wurtzite GaN in P63mc was studied in r2SCAN meta-GGA, where its orientationally averaged effective hole mass (harmonic average) equals 0.434 mₑ. Measurements on it find a hole mass of 0.8 m_e (wurtzite).
Within PET-MAD-S 1.6+D3(BJ) (machine-learned potential), WSTe in P-6m2 is found to have a lowest ω_opt(Γ) (< 0 if imaginary) of 20.07 cm^-1.
ZnSn3O4 in I4mm (-1% uniaxial strain along [001]) was studied in PBE+D3(BJ), where its calculated smallest direct gap equals 1.827 eV.
Within PBE+D3(BJ), CuGaBr4 in C2/m is found to have a formation energy of -0.73 eV atom⁻¹.
Within DFT (PBEsol), LiSbTe2 in Fd-3m is found to have a density of 5.828 g cm⁻³, a mean distance to the closest neighbouring atom of 2.993 Å and a lattice parameter along the a axis of 12.05 Å.
CrW3C2N2 in Fmm2 (+1.2% biaxial strain in the (001) plane) was studied in SevenNet-0 (machine-learned potential), where its cell volume per atom equals 10.2 A^3/atom.
ordered In0.5Ga0.5As in Cm was studied in DFT (PBE), where its calculated electronic band gap equals 0.00 eV. In the lab, In0.5Ga0.5As (alloy) shows a band gap of 0.8 eV (polycrystal, 100 K, direct, n = 5e16 to 2.5e18 cm-3, photoconductivity).
Within DFT (PBEsol), GeSi5 in C2/m (-1% uniaxial strain along [001]) is found to have an elastic strain energy of 1.257 meV per atom and an applied uniaxial stress (σ > 0 for tension) of -1.953 GPa.
Within DFT (PBEsol), La2CH in R-3m is found to have an electronic DOS in a window of about ±0.2 eV centered on the Fermi energy of 0.438 states/eV per atom, an average band velocity magnitude at EF of 4.173 10⁵ m/s, a polarization-averaged intraband plasma energy of 3.577 eV, an intraband plasma energy for polarisation parallel to the basal plane of 3.971 eV, a free-carrier plasma energy in the c direction of 2.619 eV and an orientationally averaged ρλ figure of merit of 17.84 10⁻¹⁶ Ω m².
Within DFT (PBE), Mg2GeSiN4 in I-4 (at 2.5 GPa) is found to have a cell volume per atom of 11.3 A^3/atom.
Hf2Ti2VN5 in R-3m was studied in PET-OMAD-S (machine-learned potential), where its cell volume per atom equals 10.0 A^3/atom.
LiAgB2H8 in P3m1 was studied in PET-MAD-S 1.6 (machine-learned potential), where its cell volume per atom equals 10.0 A^3/atom.